D019 SnFe₃ (P6₃/mmc), applied [112̄0]–[0001] shear of +1.8% / HISS / computed band gap 0.0 eV
Mo₄W₃Ta (Pmmm), +1.5% (100) biaxial strain / r2SCAN meta-GGA / volume 16 Å³ per atom
LaPdGa3 (I4mm) / HSE06 hybrid DFT / bulk modulus 88 GPa
GaPO₂S₂ (P1) / DD-RSH-CAM / computed smallest direct gap 5.934 eV